First-principles data

crystal	system	method	remark	net Bader charge of Ir [e]	total magnetic moment [μB]
added Ir atom in a-Ta2O5	q = -1, ensemble mean over amorphous models, lowest-energy site in each	DFT (r2SCAN)	a learned potential made the glass	-0.10	0.0